First-principles data

- clean amorphous HfO<sub>2</sub> after replacing O with 2 F at 7.5 nm⁻², recoil ejection of HfF5 from the surface, kick along the outward normal to the group HfF5 as a whole with ligands that it shared with its neighbours, which has 2 Hf-F and 4 F-Hf bonds to the surface and whose Hf lies 1.82 Å below the highest atom, 1.19 nm² cell at 0 K: PBEsol on r2SCAN geometries (remark: not checked against measurements; a learned potential made the glass) unrelaxed removal energy of neutral HfF<sub>5</sub> (all atoms fixed) 13.52 eV